{"compound": "GaBNP(11-20) surface", "space_group": "#156", "system": "6.4 Å film", "method": "LDA", "computed energy gap [eV]": 1.48}
{"compound": "SrGeN2(1 1 0) surface", "space_group": "#122", "system": "6.0 Å film", "method": "r2SCAN", "surface energy σ [J/m^2]": 1.14}